compound	space group	case	theory	remark	⁵⁵Mn quadrupole coupling constant CQ [MHz]
anatase TiO2	I41/amd	Mn on Ti's site, charge 0, spin 3/2, about D2d symmetry, nucleus: Mn with 6 O at 1.89 to 1.90 Å, part of the defect and with the most spin	r2SCAN on HSE06 geometries	not checked against measurements	-15.7
diamond cubic Si	Fd-3m	Au on Si's site next to interstitial Mn, charge -1, spin 5/2, about C3v symmetry, nucleus: Mn with 9 Si at 2.50 to 2.76 Å and 1 Au at 2.52 Å, part of the defect and with the most spin	PBEsol on HSE06 geometries	not checked against measurements; not a gapped ground state in this method; sensitive to the k-mesh	-31.4
α-GaN	-	As–Mn complex (As(N)–Mn(Ga)), charge -1, spin 5/2, about C3v symmetry, nucleus: Mn with 3 N at 2.05 Å and 1 As at 2.35 Å, part of the defect and with the most spin	PBEsol on HSE06 geometries	not checked against measurements	33.1
cubic Y₂O₃	-	Mn at the Y position, charge +1, spin 3/2, on the Y site with 6 O at a mean 2.28 Å, about S6 symmetry, nucleus: Mn with 6 O at 1.99 to 2.00 Å, part of the defect and with the most spin	DD-PBE0 on HSE06 geometries	not checked against measurements	9.98
alpha-Ge	-	substitutional Mn atom (Mn(Ge)), at the measured lattice, charge -2, spin 5/2, about Td symmetry, nucleus: Mn with 4 Ge at 2.45 to 2.46 Å, part of the defect and with the most spin	DD-PBE0 on HSE06 geometries	not checked against measurements	0.00
zinc-blende SiGe	-	Mn substituting for Si (Mn(Si)), an ordered alloy, charge +1, spin 1, about Td symmetry, nucleus: Mn with 4 Ge at 2.51 Å, part of the defect and with the most spin	r2SCAN on HSE06 geometries	not checked against measurements; may be spin-contaminated	0.00
tetragonal SrTiO3	I4/mcm	Mn on Ti's site, charge -1, spin 2, about C1 symmetry, nucleus: Mn with 6 O at 1.92 to 2.10 Å, part of the defect and with the most spin	r2SCAN on HSE06 geometries	not checked against measurements; some of the distortion may be the host's own	-50.1